Computed values

α-Al2O3 (space group R-3c), Ir on Al's site, charge +3, spin 3/2, about C3 symmetry, nucleus: O with 4 Al at 1.84 to 2.03 Å, 3.49 Å from the atom with the most spin, mean of 3 alike by r2SCAN on HSE06 geometries => electric quadrupole interaction constant eQV_zz/h of O-17 1.88 MHz, Voronoi spin population of the atom 0.026 electrons
monoclinic HfO2, complex of a magnesium-for-hafnium substitution and an yttrium-for-hafnium substitution, charge 0, spin 1/2, about C1 symmetry, nucleus: O with 1 O at 1.32 Å, 1 Hf at 2.26 Å and 1 Y at 2.39 Å, 1.32 Å from the atom with the most spin by DD-PBE0 on HSE06 geometries (remark: the sign means little, as η is near 1) => electric quadrupole interaction constant eQV_zz/h of O-17 -14.6 MHz
m-ZrO2, complex of a chlorine-for-oxygen substitution and a magnesium-for-zirconium substitution, charge 0, spin 1/2, on the O site with 3 Zr at a mean 2.09 Å, about C1 symmetry, nucleus: O with 3 Zr at 2.06 to 2.17 Å, 2.56 Å from the atom with the most spin by HSE06 hybrid DFT (remark: this charge is never the stable one; the sign means little, as η is near 1) => electric quadrupole interaction constant eQV_zz/h of O-17 0.99 MHz, asymmetry of the EFG tensor 0.98